Calculated properties

Formula  Symmetry  System  Theory  Remark  Result
zinc blende BN  -  complex formed by a Mg atom occupying a B lattice site and a C atom occupying a N lattice site, ground-state structure at each charge state q  HSE  not checked against measurements  change in formation energy at a hydrostatic volume change of -1.5% (charge -1, Fermi level at the valence band top) 446 meV; change in formation energy at a hydrostatic volume change of +1.5% (charge -1, Fermi level at the valence band top) -440 meV; change in formation energy at -2% biaxial strain in the (001) plane in the most favourable orientation (charge -1, Fermi level at the valence band top) 797 meV; change in formation energy at +2% biaxial strain in the (001) plane in the most favourable orientation (charge -1, Fermi level at the valence band top) -1117 meV; change in formation energy at -1% strain under uniaxial stress along [110] in the most favourable orientation (charge -1, Fermi level at the valence band top) 148 meV; change in formation energy at +1% strain under uniaxial stress along [110] in the most favourable orientation (charge -1, Fermi level at the valence band top) -307 meV
β-Si3N4(0001) with NH2 and NH coverages of 6.0 and 6.0 nm⁻²  -  band of the bend of NH bonded to two Si (the higher in wavenumber of 2 such; 3 modes per cell) at the reacting site before the step N-H* + HfBr4 → N-HfBr3* + HBr, 1.5 nm² surface cell  GGA-PBEsol  not checked against measurements; rough, from few k-points  infrared intensity (per cell, summed over both in-plane directions) 670 km/mol
decomposition of adsorbed Al(C2H5)2 to adsorbed Al(C2H5) and adsorbed C2H5 on Al/Ru-terminated RuAl(110)  -  -  optB88-vdW//rev-vdW-DF2  this method puts whole depositions too far uphill  reaction energy (each species adsorbed separately) -0.21 eV
IrAl  Pm-3m  He trapped at a vacancy of Al, He next to 8 Ir and 6 Al  RPBE on rescaled r²SCAN geometries  not checked against measurements; the real crystal is probably full of vacancies, unlike this ideal one  binding energy of interstitial He to the vacancy (positive if they attract, without zero-point energy) 4.00 eV; binding energy of interstitial He to the vacancy (positive if they attract, with zero-point energy from r2SCAN) 4.04 eV
clean copper (110) surface  -  ordered monolayer of the phosphonic acid C18H39O3P (R-PO(OH)2 → RPO3H* + ½ H2, R = octadecyl), 3.72 molecules per square nanometre, with 1 in the computational cell  BEEF-vdW on rev-vdW-DF2 geometries  not checked against measurements; a thicker slab binds a little more weakly  reaction energy per molecule (from the uncoated surface and the gas, negative if favourable) -2.50 eV
OH-terminated SiO2(101) (α-cristobalite, single silanols, 4.9 OH nm⁻²)  -  etch step (*O)SnF3 + HF(g) → *OH + SnF4(g) (HF breaking the last Sn-O back bond; once the site has reacted with 2 HF; Sn in place of the reacting Si atom; the site also has a dative bond to *OH), cell area 1.63 nm²  rev-vdW-DF2//r²SCAN+rVV10  r2SCAN+rVV10 missed its lab check on barriers  activation barrier (from the adsorbed state) 0.80 eV; transition-state energy (relative to the separated reactants) 0.19 eV; reverse barrier (from an intermediate) 0.27 eV; overall barrier (largest rise from any state to a later one, desorption included) 1.42 eV
amorphous In-Ga oxide (In:Ga = 1:5)  -  Ga atom (bonded to 4 O; 3.68 Å from the defect) at interstitial H (charge -1; as H on metal; nearest metals Ga at 1.6 Å, Ga at 1.9 Å, Ga at 2.6 Å, Ga at 2.9 Å and Ga at 3.0 Å)  r²SCAN  such values missed their lab check; a learned potential made the glass; usually not the lowest form at this charge  quadrupole coupling C_Q of ⁷¹Ga 9.5 MHz; field-gradient asymmetry η 0.32
reaction MoHCp(CO)3* → MoH(cyclo[CCHCHCHCH])(CO)3* + H* on Mo(110) precovered with 11.4 O per nm²  -  supercell area of 1.75 nm²  optB88-vdW//rev-vdW-DF2  the same calculation in rev-vdW-DF2 missed its lab check on clean surfaces' barriers; a bond is so stretched that an adsorbate may be little more than its pieces; it may split as it lands; the layer has a lower arrangement that the search missed; the barrier may be far too high, as the path may not begin at the reactant's lowest pose  activation barrier from the adsorbed reactant 2.39 eV
CoSi2  Fm-3m, cubic  random distribution of interstitial carbon, 12.1 per 100 lattice sites, begun on the site that a DFT search chose, begun with parallel moments, atoms at rest, averaged over directions, two spin channels in parallel  LDA + Kubo-Greenwood on PBEsol geometries  not checked against measurements; the interstitials may not be on their most stable site; another site could change it twofold or more; many defects may have changed form on relaxing; some light atoms bonded to each other; not fully relaxed  residual resistivity 140 μΩ cm; residual resistivity per defect concentration 12 μΩ cm per % of sites
initially bare diamond(100), with symmetric dimers (2×1), after adsorbing 1.0 HCl per nm²  -  1.01 nm² supercell  r²SCAN+rVV10  r2SCAN+rVV10's magnetism here may be an artefact  mean Bader charge before the modification (surface C bonded to 1 Cl of the added atoms) -0.04 e; mean Bader charge after the modification (surface C bonded to 1 Cl of the added atoms) 0.14 e; mean length of the intact back bonds to C before the modification (surface C bonded to 1 Cl of the added atoms) 1.470 Å; mean length of the intact back bonds to C after the modification (surface C bonded to 1 Cl of the added atoms) 1.559 Å
AlF3  -  knocked-on fluorine atom, α-AlF3, CN = 2 (Al), 176 atoms, 0 K, knock-on ~3° off a bond direction, heading into the bonded neighbour, 3° from the closest bond, θc = 124°, miss distance 0.1 Å to the Al atom 1.8 Å in front  r²SCAN molecular dynamics  -  greatest kinetic energy of any other atom (after a recoil of 61.6 eV) 46.0 eV
hydroxylated (0001) slab of wurtzite ZnO (bridging OH: 5.6 nm⁻²)  -  surface Zn atom (bonded to 4 O; 1.3 Å below the adsorbate-free surface's top heavy atom; one of 4 alike) beside intact adsorbed HfCp(NMe2)3, adsorbed at an areal density of 0.92/nm²  r²SCAN ΔSCF on r²SCAN+rVV10 geometries  its lab check passed, but had no case like this; the slab has an unscreened polarization field; partly dissociated, with a bond stretched by over 18%; a bond of the surface opens; less sure, as electrons probably drifted into a level that the hole pulls down  final-state (screening) part of the Zn 2p3/2 shift (relative to the substrate's own line) 0.19 eV
Ga-Zn-O in the amorphous phase (Ga:Zn at. ratio 1:5)  -  O atom (bonded to 4 Zn; 3.47 Å from the defect) at interstitial H (charge -1; as H on metal; nearest metals Zn at 1.7 Å, Zn at 1.7 Å, Ga at 2.9 Å, Zn at 3.2 Å and Zn at 3.2 Å)  HSE06 on r²SCAN geometries  such values missed their lab check; a learned potential made the glass; usually not the lowest form at this charge  quadrupole coupling C_Q of ¹⁷O -1.83 MHz
SiH3SiH2SiH2 adsorbed on Si-terminated Mo3Si(110) precovered with 14.8 F per nm²  -  supercell area of 1.35 nm²  rev-vdW-DF2  the surface itself rearranges; the layer rearranges into a lower form than its reference; the layer has a lower arrangement that the search missed; may include a further rebuilding of the surface  net Bader charge on the adsorbate 0.10 e; work function change on adsorption -0.61 eV; highest harmonic wavenumber of the adsorbate 2195 cm-1
am-Al2O3 with a surface F concentration of 7.2 at./nm²  -  F atom (bonded to 2 Al of the surface; F-surface Al 1.90 to 1.91 Å) of reacted F2 (split into 2 × F (on Al)), adsorbed at an areal density of 0.90/nm²  r²SCAN ΔSCF on r²SCAN+rVV10 geometries  its lab check passed, but had no case like this; one small patch, and a learned potential made the glass; the surface is metastable, as it has a lower form; other products may be lower  core-level F 1s binding energy (from the vacuum level of the adsorbate-free surface, calibrated to one measured line) 691.71 eV
Ge(100)-(2×1) surface made up of H–Ge–Ge–OH dimers with all OH groups on one side of the row  -  band of the Hf-O stretch of OH bonded to Ge and Hf (mixed with the antisymmetric Hf-Cl stretch of Cl bonded to Hf; one mode per cell) at the reacting site after the step O-H* + HfCl4 → O-HfCl3* + HCl, 1.3 nm² surface cell  r²SCAN+rVV10  not checked against measurements; the product may have lower forms  infrared intensity (per cell, field normal to the surface) 3.4 km/mol
amorphous In-Zn oxide (In:Zn = 1:1)  -  Zn atom (neighbours O at 1.95, 1.98, 2.00 and 2.07 Å; nearest metal Zn at 2.68 Å; 2.52 Å from the defect) at interstitial H (charge +1; as a hydroxyl; nearest metals Zn at 2.5 Å, Zn at 2.6 Å, Zn at 2.6 Å, In at 2.6 Å and In at 2.8 Å)  r²SCAN  not checked against measurements; a learned potential made the glass; without the cell's charged background, about 0.2 eV higher per unit of positive charge; with the core hole its sign may differ  initial-state Zn 1s binding-energy shift (relative to its element's mean in the defect-free film) 0.51 eV; initial-state Zn 1s binding-energy shift (relative to the same atom without the defect) 0.36 eV
a Si vacancy near the interface of Al2O3 on 4H-SiC(0001)  -  3.3 Å into the 4H-SiC from interface 1, the Si face, (0001), of 4H-SiC against Al2O3, at a site bonded to 4 C  r²SCAN  one site in one model; the same calculation in HSE06 missed its lab check  effective correlation energy U (charge -2) 0.53 eV; effective correlation energy U (charge -3) 0.52 eV
amorphous In-Ga-Zn-O (In:Ga:Zn = 2:1:3)  -  O atom (neighbours Zn at 1.91 Å (which has 4 O), Zn at 1.91 Å (4 O), In at 2.02 Å (5 O)), defect-free, melt-quenched sample 5, broadened by 1 eV, energy scale aligned to the experimental peak of ZnO  r²SCAN with a full core hole  such values missed their lab check; a learned potential made the glass  onset of the O K-edge absorption (where the cross-section reaches 0.25 Mb) 531.62 eV; centroid of the O K-edge absorption (over 528 to 548 eV) 538.41 eV; peak energy of the O K-edge absorption (1st of 3 peaks) 534.1 eV; peak energy of the O K-edge absorption (2nd of 3 peaks) 536.2 eV; peak energy of the O K-edge absorption (3rd of 3 peaks) 542.4 eV
Ga-Zn-O in the amorphous phase (Ga:Zn at. ratio 1:2)  -  O atom (neighbours Ga at 1.88 Å (which has 3 O), Zn at 1.93 Å (4 O), Zn at 2.00 Å (5 O), Zn at 2.09 Å (4 O); 2.92 Å from the defect) at an O vacancy holding one H (charge 0; as H on metal; the missing O was bonded to 1 Ga and 2 Zn; nearest metals Zn at 1.7 Å, Ga at 1.9 Å, Zn at 2.3 Å, Zn at 3.2 Å and Zn at 3.4 Å)  LAK on r²SCAN geometries  not checked against measurements; a learned potential made the glass; it may ionize in a larger cell; this form is never the stable one in HSE06  isotropic ¹⁷O hyperfine coupling -65.9 MHz; principal ¹⁷O hyperfine value (smallest in size) -56.7 MHz; principal ¹⁷O hyperfine value (middle in size) -57.1 MHz; principal ¹⁷O hyperfine value (largest in size) -83.8 MHz
a-HfAl2O5  -  reaction Al-O + HCl → Al-Cl + H-O of one molecule with one Al-O bond, scission of one typical 1.8 Å bond, first shell of attacked Al: 5 O, of departing O: 2 Al + 1 Hf, O-centered angles involving this bond 101° and 103°  r²SCAN+rVV10  a learned potential made the glass; other bonds change too; the molecule falls apart with no barrier; the attacked bond doesn't fully break; includes a lasting rearrangement of the glass  zero-point correction to the reaction energy (from the free gas and the empty glass) 0.18 eV
shorted capacitor of wurtzite Al0.67Sc0.33N (0001) on Pt(111) and under Zr-ended ZrN(111)  -  8 cation planes thick, ordered alloy with zigzag chains of the rarer cation, fcc Pt and rock-salt ZrN strained to fit the film, abrupt single-domain model, polarized away from the top interface, at the interface that the polarization points toward  r²SCAN+rVV10  not checked against measurements  areal density of contacts from the film's Al to the electrode's Pt 7.2 per nm²; shortest length of contacts from the film's Al to the electrode's Pt 2.51 Å; mean length of contacts from the film's Al to the electrode's Pt 2.53 Å; areal density of contacts from the film's Sc to the electrode's Pt 14.5 per nm²; shortest length of contacts from the film's Sc to the electrode's Pt 2.70 Å; mean length of contacts from the film's Sc to the electrode's Pt 3.11 Å
WCl5 adsorbed on bare monoclinic HfO2(001)  -  coverage 0.95 per nm², intact  RPBE-D3//r²SCAN+rVV10  not checked against measurements; the surface is metastable, as it has a lower form; at best metastable, as a reacted form is lower in r2SCAN+rVV10  adsorption energy (negative if bound) -2.66 eV
2H-AlN  -  Hf atom occupying an Al lattice site, charge 0, spin 1/2, about Cs symmetry, nucleus: Al with 4 N at 1.87 to 1.89 Å, 3.26 Å from the atom with the most spin  HSE  -  quadrupole coupling eQVzz/h of ²⁷Al 1.43 MHz; field-gradient asymmetry η 0.30; net spin on the atom (in its Voronoi cell) 0.010 electrons; net s spin on the atom (in its PAW sphere) 0.004 electrons; net p spin on the atom (in its PAW sphere) 0.004 electrons; net d spin on the atom (in its PAW sphere) 0.001 electrons